Relaxed structures from a DFT study of C on Si's site at the Frank partial of vacancy type in Si (Fd-3m)

They can include metastable forms and reference structures, such as a clean host or a free molecule. Learned potentials proposed many of the starting structures, and made any amorphous part.

The defect in the dipole's cell (CSi615), relaxed in r2SCAN:
616
Lattice="21.269 -20.057 -2.2998 19.0102 20.057 1.6686 0 0 15.3992" pbc="T T T"
Si 31.859 -7.041 -0.557
Si 34.039 -6.044 -0.589
Si 34.047 -3.649 -0.615
Si 29.575 -3.113 -0.612
Si 36.283 -2.79 -0.623
Si 23 -13.381 -0.362
Si 23.03 -11.028 -0.366
Si 29.713 -10.582 -0.448
Si 25.258 -10.152 -0.395
Si 25.289 -7.792 -0.395
Si 20.735 -7.293 -0.355
Si 27.477 -6.78 -0.438
Si 27.503 -4.401 -0.423
Si 22.926 -4.212 -0.357
Si 18.598 -1.134 -0.36
Si 18.442 -17.279 -0.34
Si 20.716 -16.524 -0.347
Si 20.744 -14.173 -0.341
Si 16.186 -13.324 -0.303
Si 16.2 -10.961 -0.295
Si 18.481 -10.34 -0.329
Si 18.498 -8.021 -0.335
Si 14.013 -6.889 -0.293
Si 20.728 -4.985 -0.349
Si 14.035 -4.553 -0.327
Si 16.342 -4.17 -0.341
Si 22.741 -1.936 -0.273
Si 11.746 -9.739 -0.196
Si 11.723 -7.345 -0.164
Si 24.811 -1.037 -0.163
Si 7.361 -6.061 -0.085
Si 7.395 -3.641 -0.043
Si 9.664 -2.889 -0.047
Si 2.824 -0.383 0.042
Si 7.317 0.44 0.13
Si 27.012 1.408 0.108
Si 9.553 -0.347 0.244
Si 24.701 1.243 0.159
Si 30.727 0.368 1.082
Si 32.962 -0.425 1.19
Si 30.726 -3.87 1.316
Si 32.911 -2.861 1.306
Si 13.178 -1.366 1.278
Si 39.706 -0.383 1.303
Si 37.458 0.393 1.278
Si 30.718 -6.303 1.368
Si 15.456 -1.139 1.435
Si 30.622 2.899 1.371
Si 32.89 3.651 1.365
Si 32.922 6.069 1.406
Si 26.372 -13.249 1.537
Si 26.399 -10.87 1.525
Si 28.577 -9.864 1.484
Si 28.611 -7.471 1.478
Si 24.122 -7.136 1.538
Si 26.305 -3.862 1.526
Si 15.444 1.126 1.529
Si 28.521 7.3 1.487
Si 28.506 9.701 1.518
Si 21.866 -17.288 1.575
Si 24.124 -16.487 1.569
Si 17.321 -14.126 1.613
Si 24.145 -14.123 1.561
Si 19.598 -13.423 1.588
Si 19.624 -11.084 1.59
Si 21.878 -10.314 1.564
Si 15.111 -10.093 1.637
Si 21.896 -7.981 1.563
Si 15.114 -7.745 1.625
Si 17.406 -7.225 1.591
Si 17.439 -4.922 1.582
Si 24.118 -4.811 1.555
Si 19.661 -4.184 1.577
Si 12.966 -3.656 1.594
Si 19.647 -1.863 1.571
Si 21.795 -1.062 1.637
Si 17.553 1.947 1.606
Si 26.198 4.503 1.647
Si 26.219 6.85 1.613
Si 21.806 10.341 1.649
Si 24.084 10.971 1.615
Si 24.097 13.333 1.624
Si 12.837 -10.653 1.71
Si 26.069 -1.579 1.707
Si 22.014 1.265 1.697
Si 23.941 3.83 1.681
Si 17.365 4.225 1.682
Si 12.778 4.423 1.74
Si 19.567 4.995 1.673
Si 19.552 7.302 1.678
Si 14.995 7.807 1.715
Si 21.793 8.02 1.655
Si 15.025 10.167 1.715
Si 17.254 11.039 1.686
Si 17.283 13.391 1.681
Si 19.54 14.178 1.661
Si 19.567 16.531 1.667
Si 21.84 17.288 1.66
Si 8.414 -7.011 1.822
Si 10.657 -6.379 1.785
Si 10.663 -3.957 1.835
C 23.831 1.905 1.758
Si 12.803 6.803 1.754
Si 10.565 10.61 1.767
Si 3.98 -3.557 1.91
Si 6.251 -2.806 1.899
Si 3.999 2.802 1.944
Si 10.694 3.152 1.933
Si 6.233 3.665 1.935
Si 6.243 6.062 1.909
Si 8.419 7.067 1.877
Si 6.201 -0.39 2.029
Si 27.681 0.129 2.032
Si 3.963 0.407 1.979
Si 10.572 0.684 2.226
Si 29.715 -0.656 2.957
Si 12.614 -0.113 3.145
Si 34.081 0.403 3.141
Si 34.046 -3.648 3.236
Si 29.586 -3.124 3.238
Si 36.283 -2.79 3.227
Si 36.318 -0.395 3.191
Si 31.858 -7.039 3.293
Si 34.039 -6.044 3.261
Si 34.033 2.817 3.272
Si 36.303 3.566 3.261
Si 29.62 3.956 3.337
Si 31.864 7.014 3.346
Si 29.714 -10.582 3.404
Si 27.477 -6.776 3.418
Si 27.502 -4.395 3.431
Si 16.458 -1.899 3.377
Si 24.66 1.238 3.418
Si 14.239 1.585 3.449
Si 29.621 6.376 3.386
Si 18.443 -17.279 3.511
Si 20.716 -16.524 3.503
Si 20.744 -14.173 3.509
Si 23 -13.38 3.489
Si 16.185 -13.324 3.546
Si 23.03 -11.027 3.485
Si 18.481 -10.34 3.519
Si 25.258 -10.151 3.456
Si 18.496 -8.021 3.513
Si 25.29 -7.791 3.457
Si 20.733 -7.294 3.491
Si 20.725 -4.988 3.497
Si 14.039 -4.546 3.52
Si 16.346 -4.167 3.505
Si 22.923 -4.216 3.486
Si 18.6 -1.134 3.484
Si 18.617 1.162 3.499
Si 22.892 4.871 3.542
Si 22.906 7.188 3.542
Si 25.175 7.756 3.542
Si 25.171 10.102 3.53
Si 27.444 10.654 3.458
Si 16.199 -10.961 3.554
Si 14.02 -6.881 3.556
Si 22.742 -1.94 3.551
Si 24.813 -1.038 3.569
Si 20.776 1.934 3.557
Si 27.315 3.672 3.563
Si 13.979 3.869 3.64
Si 20.654 4.234 3.601
Si 16.168 4.818 3.615
Si 16.163 7.145 3.632
Si 18.39 7.989 3.606
Si 18.407 10.322 3.605
Si 13.884 10.888 3.646
Si 20.663 11.085 3.578
Si 13.909 13.266 3.633
Si 20.687 13.426 3.581
Si 16.138 14.135 3.61
Si 22.963 14.135 3.557
Si 16.158 16.499 3.602
Si 18.417 17.295 3.595
Si 11.761 -9.721 3.653
Si 11.731 -7.332 3.684
Si 11.668 7.5 3.692
Si 11.703 9.891 3.686
Si 7.361 -6.063 3.764
Si 7.395 -3.641 3.806
Si 9.664 -2.889 3.802
Si 26.971 1.406 3.817
Si 9.56 6.333 3.801
Si 2.824 -0.384 3.892
Si 0.576 0.39 3.868
Si 7.369 2.879 3.864
Si 9.55 3.9 3.852
Si 7.318 0.44 3.981
Si 9.555 -0.346 4.094
Si 30.732 0.373 4.931
Si 32.965 -0.423 5.042
Si 13.185 -1.364 5.126
Si 37.459 0.393 5.129
Si 30.718 -6.304 5.221
Si 30.726 -3.871 5.171
Si 32.911 -2.86 5.158
Si 39.707 -0.384 5.154
Si 30.62 2.904 5.222
Si 32.889 3.653 5.214
Si 28.576 -9.864 5.336
Si 28.611 -7.471 5.33
Si 15.463 -1.138 5.281
Si 32.921 6.071 5.255
Si 28.554 7.342 5.335
Si 21.866 -17.288 5.425
Si 24.124 -16.487 5.419
Si 24.145 -14.123 5.411
Si 19.598 -13.421 5.438
Si 26.372 -13.249 5.387
Si 19.624 -11.081 5.439
Si 26.398 -10.87 5.376
Si 21.878 -10.309 5.413
Si 21.896 -7.976 5.412
Si 17.396 -7.242 5.441
Si 24.122 -7.126 5.387
Si 17.418 -4.944 5.432
Si 24.114 -4.797 5.402
Si 19.635 -4.224 5.427
Si 26.28 -3.801 5.355
Si 12.97 -3.652 5.444
Si 19.608 -1.919 5.419
Si 15.475 1.128 5.363
Si 17.595 1.945 5.428
Si 28.524 9.73 5.366
Si 17.32 -14.125 5.462
Si 15.109 -10.097 5.488
Si 15.107 -7.752 5.475
Si 26.011 -1.501 5.519
Si 21.748 -1.144 5.476
Si 21.703 1.156 5.535
Si 23.847 1.904 5.501
Si 17.365 4.22 5.528
Si 23.939 4.175 5.508
Si 26.244 4.56 5.491
Si 19.56 5.001 5.525
Si 26.265 6.893 5.462
Si 19.554 7.304 5.524
Si 21.804 7.991 5.481
Si 21.811 10.32 5.486
Si 17.255 11.038 5.535
Si 24.084 10.967 5.463
Si 24.097 13.331 5.472
Si 17.284 13.391 5.531
Si 19.541 14.178 5.511
Si 19.568 16.53 5.518
Si 21.841 17.288 5.51
Si 12.837 -10.651 5.56
Si 10.661 -6.373 5.635
Si 12.779 4.424 5.59
Si 12.804 6.803 5.604
Si 14.996 7.807 5.565
Si 15.026 10.167 5.565
Si 10.565 10.61 5.618
Si 8.417 -7.004 5.673
Si 10.666 -3.953 5.685
Si 6.251 -2.806 5.749
Si 8.42 7.067 5.728
Si 3.981 -3.558 5.759
Si 27.629 0.184 5.828
Si 3.963 0.406 5.83
Si 3.999 2.801 5.794
Si 10.696 3.152 5.784
Si 6.234 3.665 5.785
Si 6.243 6.062 5.76
Si 6.201 -0.391 5.879
Si 10.578 0.684 6.077
Si 29.675 -0.639 6.775
Si 36.319 -0.395 7.042
Si 12.625 -0.106 6.992
Si 34.082 0.405 6.992
Si 31.858 -7.04 7.144
Si 34.038 -6.043 7.111
Si 34.046 -3.648 7.086
Si 29.569 -3.111 7.08
Si 36.283 -2.79 7.077
Si 34.032 2.819 7.122
Si 36.303 3.567 7.111
Si 16.454 -1.901 7.229
Si 29.618 3.971 7.186
Si 29.625 6.389 7.235
Si 31.868 7.017 7.197
Si 23 -13.379 7.338
Si 23.029 -11.025 7.334
Si 29.712 -10.58 7.255
Si 25.257 -10.147 7.305
Si 25.286 -7.785 7.304
Si 20.735 -7.295 7.343
Si 27.467 -6.756 7.256
Si 20.725 -4.989 7.349
Si 27.481 -4.368 7.262
Si 22.923 -4.208 7.339
Si 18.596 -1.135 7.334
Si 14.259 1.587 7.285
Si 27.449 10.663 7.309
Si 18.442 -17.278 7.36
Si 20.716 -16.523 7.352
Si 20.744 -14.172 7.358
Si 16.186 -13.324 7.396
Si 16.199 -10.961 7.405
Si 18.481 -10.341 7.37
Si 18.496 -8.022 7.363
Si 14.019 -6.882 7.406
Si 14.036 -4.547 7.371
Si 16.341 -4.17 7.356
Si 22.742 -1.93 7.41
Si 18.557 1.164 7.382
Si 27.314 3.679 7.422
Si 20.653 4.239 7.446
Si 22.872 4.947 7.438
Si 22.893 7.244 7.423
Si 25.179 7.764 7.392
Si 25.176 10.108 7.381
Si 20.668 11.074 7.421
Si 20.69 13.418 7.427
Si 22.964 14.133 7.406
Si 18.418 17.293 7.446
Si 11.761 -9.72 7.503
Si 11.731 -7.331 7.535
Si 24.842 -1.094 7.475
Si 24.821 1.171 7.518
Si 20.698 1.935 7.456
Si 13.982 3.868 7.487
Si 16.17 4.815 7.464
Si 16.166 7.143 7.479
Si 11.669 7.498 7.542
Si 18.393 7.99 7.455
Si 11.703 9.89 7.537
Si 18.408 10.321 7.454
Si 13.885 10.887 7.496
Si 13.91 13.265 7.484
Si 16.139 14.134 7.46
Si 16.158 16.498 7.452
Si 7.363 -6.06 7.615
Si 7.396 -3.64 7.656
Si 9.666 -2.888 7.652
Si 2.823 -0.385 7.742
Si 0.575 0.39 7.718
Si 27.094 1.394 7.731
Si 7.37 2.879 7.714
Si 9.55 3.9 7.703
Si 9.561 6.333 7.652
Si 7.32 0.44 7.83
Si 9.558 -0.346 7.944
Si 30.715 0.369 8.77
Si 32.954 -0.422 8.886
Si 30.718 -3.865 9.013
Si 32.906 -2.859 9.004
Si 13.184 -1.359 8.978
Si 39.705 -0.384 9.003
Si 37.456 0.393 8.98
Si 30.714 -6.298 9.066
Si 15.462 -1.137 9.135
Si 30.615 2.905 9.069
Si 32.886 3.653 9.064
Si 32.922 6.071 9.105
Si 26.372 -13.246 9.236
Si 26.397 -10.867 9.224
Si 28.571 -9.851 9.182
Si 28.6 -7.452 9.175
Si 24.121 -7.126 9.239
Si 26.297 -3.834 9.23
Si 15.445 1.128 9.23
Si 28.555 7.347 9.185
Si 28.524 9.734 9.217
Si 21.866 -17.287 9.274
Si 24.124 -16.486 9.268
Si 17.32 -14.126 9.313
Si 24.145 -14.121 9.26
Si 19.597 -13.422 9.288
Si 19.624 -11.083 9.29
Si 21.878 -10.311 9.264
Si 15.109 -10.098 9.338
Si 21.896 -7.978 9.264
Si 15.106 -7.753 9.326
Si 17.395 -7.243 9.292
Si 17.416 -4.945 9.282
Si 24.115 -4.798 9.255
Si 19.633 -4.225 9.278
Si 12.968 -3.65 9.294
Si 19.602 -1.919 9.271
Si 21.742 -1.147 9.335
Si 17.553 1.948 9.307
Si 26.249 4.569 9.348
Si 26.266 6.901 9.314
Si 21.806 10.344 9.349
Si 24.086 10.971 9.315
Si 24.099 13.334 9.323
Si 12.836 -10.652 9.411
Si 26.045 -1.547 9.413
Si 21.709 1.152 9.389
Si 17.362 4.225 9.381
Si 23.946 4.183 9.366
Si 12.781 4.418 9.439
Si 19.561 5.003 9.374
Si 19.553 7.308 9.377
Si 14.999 7.802 9.414
Si 21.793 8.026 9.356
Si 15.028 10.163 9.415
Si 17.257 11.037 9.386
Si 17.285 13.389 9.381
Si 19.545 14.169 9.361
Si 19.57 16.524 9.368
Si 21.841 17.286 9.36
Si 8.417 -7.005 9.524
Si 10.66 -6.373 9.486
Si 10.665 -3.953 9.535
Si 23.85 1.915 9.476
Si 12.807 6.799 9.453
Si 10.565 10.61 9.468
Si 3.981 -3.559 9.61
Si 6.252 -2.807 9.599
Si 3.999 2.801 9.643
Si 10.697 3.15 9.634
Si 6.234 3.665 9.635
Si 6.243 6.062 9.61
Si 8.419 7.069 9.579
Si 6.202 -0.391 9.728
Si 27.662 0.149 9.727
Si 3.964 0.406 9.678
Si 10.578 0.683 9.928
Si 29.701 -0.655 10.644
Si 34.069 0.403 10.843
Si 34.043 -3.647 10.933
Si 29.58 -3.119 10.937
Si 36.28 -2.789 10.926
Si 36.31 -0.395 10.892
Si 12.621 -0.111 10.85
Si 31.856 -7.037 10.99
Si 34.037 -6.043 10.959
Si 34.03 2.817 10.971
Si 36.301 3.566 10.96
Si 29.617 3.969 11.036
Si 31.867 7.016 11.047
Si 29.712 -10.579 11.098
Si 27.47 -6.759 11.122
Si 27.489 -4.373 11.141
Si 16.454 -1.901 11.083
Si 29.624 6.387 11.085
Si 18.442 -17.278 11.209
Si 20.716 -16.523 11.202
Si 20.744 -14.172 11.208
Si 23 -13.379 11.188
Si 16.184 -13.325 11.247
Si 23.03 -11.025 11.184
Si 18.48 -10.342 11.221
Si 25.257 -10.147 11.155
Si 18.495 -8.023 11.214
Si 25.288 -7.785 11.156
Si 20.734 -7.295 11.193
Si 20.725 -4.989 11.199
Si 14.035 -4.548 11.22
Si 16.341 -4.171 11.207
Si 22.922 -4.207 11.191
Si 18.595 -1.135 11.188
Si 18.558 1.164 11.24
Si 14.251 1.585 11.16
Si 25.178 7.765 11.246
Si 25.175 10.109 11.233
Si 27.448 10.663 11.161
Si 16.198 -10.963 11.255
Si 14.018 -6.883 11.256
Si 22.739 -1.929 11.268
Si 24.839 -1.093 11.339
Si 20.701 1.935 11.306
Si 27.313 3.679 11.278
Si 13.98 3.867 11.342
Si 20.654 4.239 11.294
Si 16.169 4.815 11.319
Si 22.872 4.949 11.294
Si 16.166 7.142 11.334
Si 22.892 7.245 11.282
Si 18.393 7.989 11.309
Si 18.408 10.321 11.307
Si 13.885 10.887 11.344
Si 20.668 11.074 11.288
Si 13.91 13.265 11.333
Si 20.69 13.418 11.286
Si 16.139 14.134 11.309
Si 22.964 14.133 11.258
Si 16.158 16.498 11.302
Si 18.418 17.293 11.294
Si 11.759 -9.723 11.354
Si 11.729 -7.334 11.385
Si 11.67 7.498 11.39
Si 11.704 9.89 11.385
Si 7.361 -6.063 11.466
Si 7.395 -3.642 11.507
Si 9.665 -2.89 11.503
Si 24.817 1.168 11.479
Si 9.562 6.332 11.5
Si 2.824 -0.384 11.591
Si 0.576 0.391 11.567
Si 27.093 1.396 11.602
Si 7.37 2.878 11.563
Si 9.551 3.898 11.551
Si 7.318 0.44 11.679
Si 9.555 -0.347 11.793
Si 30.711 0.367 12.633
Si 32.95 -0.426 12.745
Si 13.184 -1.366 12.83
Si 37.456 0.393 12.827
Si 30.717 -6.303 12.92
Si 30.724 -3.869 12.871
Si 32.909 -2.862 12.857
Si 39.705 -0.383 12.851
Si 30.617 2.9 12.915
Si 32.887 3.651 12.913
Si 28.577 -9.865 13.031
Si 28.612 -7.473 13.025
Si 15.462 -1.138 12.988
Si 32.919 6.069 12.956
Si 28.552 7.34 13.036
Si 21.866 -17.288 13.124
Si 24.124 -16.487 13.117
Si 24.145 -14.123 13.109
Si 19.598 -13.422 13.138
Si 26.372 -13.249 13.085
Si 19.625 -11.082 13.14
Si 26.399 -10.871 13.073
Si 21.878 -10.309 13.114
Si 21.896 -7.976 13.114
Si 17.394 -7.243 13.142
Si 24.122 -7.126 13.089
Si 17.417 -4.945 13.133
Si 24.117 -4.798 13.106
Si 19.634 -4.224 13.128
Si 26.287 -3.811 13.099
Si 12.968 -3.656 13.145
Si 19.607 -1.918 13.123
Si 15.469 1.127 13.093
Si 28.522 9.729 13.068
Si 17.321 -14.125 13.163
Si 15.106 -10.101 13.188
Si 15.105 -7.755 13.176
Si 21.746 -1.141 13.195
Si 21.709 1.16 13.247
Si 17.587 1.944 13.182
Si 17.365 4.22 13.234
Si 23.939 4.171 13.225
Si 26.243 4.561 13.205
Si 19.562 4.999 13.224
Si 26.264 6.893 13.165
Si 19.554 7.303 13.23
Si 21.803 7.991 13.231
Si 21.811 10.32 13.213
Si 17.255 11.038 13.236
Si 24.084 10.967 13.167
Si 24.097 13.331 13.175
Si 17.284 13.391 13.231
Si 19.541 14.178 13.211
Si 19.568 16.53 13.217
Si 21.841 17.288 13.21
Si 12.832 -10.658 13.261
Si 10.658 -6.378 13.336
Si 26.005 -1.518 13.3
Si 12.778 4.423 13.29
Si 12.804 6.802 13.304
Si 14.996 7.806 13.264
Si 15.026 10.166 13.264
Si 10.564 10.612 13.315
Si 8.415 -7.011 13.374
Si 10.664 -3.956 13.386
Si 6.251 -2.806 13.449
Si 23.851 1.907 13.444
Si 8.419 7.069 13.424
Si 3.981 -3.557 13.459
Si 3.963 0.407 13.528
Si 3.999 2.802 13.492
Si 10.695 3.151 13.484
Si 6.234 3.665 13.484
Si 6.243 6.062 13.458
Si 6.201 -0.39 13.578
Si 27.609 0.182 13.62
Si 10.572 0.683 13.776
Si 29.669 -0.633 14.507
Si 36.317 -0.395 14.74
Si 12.613 -0.113 14.695
Si 34.079 0.403 14.69
Si 34.032 2.817 14.821
Si 36.303 3.567 14.81
Si 16.456 -1.901 14.934
Si 29.621 3.954 14.884
Si 29.617 6.372 14.935
Si 31.861 7.01 14.899
Si 14.237 1.585 14.999
Si 27.444 10.654 15.012
Si 18.612 1.163 15.119
Si 27.317 3.672 15.132
Si 20.658 4.231 15.141
Si 25.172 7.756 15.095
Si 25.17 10.102 15.083
Si 20.663 11.085 15.131
Si 20.687 13.426 15.131
Si 22.963 14.135 15.107
Si 18.417 17.296 15.144
Si 20.772 1.931 15.206
Si 13.979 3.869 15.19
Si 16.169 4.818 15.167
Si 22.899 4.864 15.198
Si 16.163 7.145 15.182
Si 22.905 7.183 15.162
Si 11.668 7.5 15.24
Si 18.39 7.989 15.158
Si 11.702 9.892 15.234
Si 18.407 10.321 15.156
Si 13.884 10.889 15.194
Si 13.908 13.266 15.181
Si 16.138 14.135 15.159
Si 16.157 16.499 15.15
Si 9.559 6.334 15.349
Si 0.575 0.391 15.416
Si 7.369 2.879 15.413
Si 9.549 3.9 15.401
